| formula | theory | ratio of the Eckart tunneling-corrected to the uncorrected rate constant for the highest TS at 100 °C | ratio of the Eckart tunneling-corrected to the uncorrected rate constant for the highest TS at 200 °C | ratio of the Eckart tunneling-corrected to the uncorrected rate constant for the highest TS at 300 °C | ratio of the Eckart tunneling-corrected to the uncorrected rate constant for the highest TS at 400 °C |
|---|---|---|---|---|---|
| gas-phase silylation IrCp(CO)2 + SiH4 → Ir(SiH3)(CO)2 + CpH | ωB97M-V//ωB97X-D3(BJ) | 1 | 1 | 1 | 1 |
| gas-phase formation of Pt(SiH3)(CH3)(CO)2 and CH4 from Pt(CH3)2(CO)2 and SiH4 by silylation | ωB97M-V//ωB97X-D3(BJ) | 2.1 | 1.5 | 1.3 | 1.2 |